At the DFT (r2SCAN) level, Ti₄CP₂ [#55] shows a V/N of 14.3 Å³/atom.
At the r2SCAN + SOC level, RbAuPSeS₂ [#12] shows a bandgap (r2SCAN, SOC included) of 1.66 eV.
According to DFT (r2SCAN), LaZn₃As₃ [#40] has an electron effective mass m* of 0.52 m₀.
According to r2SCAN+rVV10, TlAg2Np3S8 [R3m] has a Np atomic magnetic moment μ(Np) of 2.98 μB.
According to DFT (r2SCAN), VCoSi [P21/m] has a magnetic moment per atom of 0.00 Bohr magnetons per atom.
According to DFT (r2SCAN), Cr₃Ga [#225] has an interband ε2 at 0.5 eV of 26, an interband ε2 at 0.75 eV of 31, an interband ε2 at 1 eV of 37, an interband ε2 at 1.25 eV of 32, an interband ε2 at 1.5 eV of 23 and an interband ε2 at 2 eV of 16.
At the DFT (r2SCAN) level, Sc₂MgZr₄ [#65] shows a ħω_p of 2.78 eV, a r.m.s. Fermi speed of 2.45 ×10⁵ m/s, a product of electrical resistivity ρ and carrier mean free path λ of 17.3 ×10⁻¹⁶ Ω m², a lowest plasma frequency ωp of 1.95 eV, a largest intraband plasma frequency of 3.14 eV and a resistivity × MFP along the best axis of 13.6 ×10⁻¹⁶ Ω m².
At the r2SCAN+rVV10 level, TlH2I3 [C2/c] shows a normalized first moment of the occupied I 5p projected density of states about the VBM of -1.48 eV.
At the hybrid DFT (HSE06) level, InS [#194] shows a theoretical VBM–CBM gap of 1.63 eV. When InS (β, orthorhombic, Pnnm) is measured, the band gap is 2.07 eV (indirect).
According to DFT (r2SCAN), TiSn7O16 [Immm] has a compression modulus of 210 GPa.
At the DFT (r2SCAN) level, CrRh4Zn3 [P4/mmm] shows a max. atomic-sphere spin moment ms of 2.56 μB.
At the r2SCAN+rVV10 shifted to the HSE06 gap level, KPbPuCl₆ [#102] shows an ordinary refractive index at 589 nm of 1.71 and a nc(589 nm) of 1.74.